First-principles data

Formula & Space group & Case & Theory & Result \\
\hline
Hf3N2O3 & #63 & uniaxial [100] strain of -1.5% & DFT (PBE) & calculated Eg^dir 3.506 eV \\
Ga2Se2Te & #160 & - & rev-vdW-DF2 & average DOS within approximately ±0.2 eV of the Fermi level 0.305 states/eV per atom \\
ZrSc2As2S2 & #47 & (010) biaxial strain, ε∥ = +3%, ε⊥ = 0 & DFT (LDA) & average DOS within approximately ±0.2 eV of the Fermi level 0.414 states/eV per atom; strain energy 29.05 meV per atom; mean in-plane normal stress in the tension-positive convention 6.963 GPa \\
Ba2PbSnO6 & P4/mmm & -2.25% biaxial strain in the (001) plane & PET-MAD-S 1.6 (machine-learned potential) & strain energy 15.16 meV per atom; mean in-plane normal stress in the tension-positive convention -7.443 GPa \\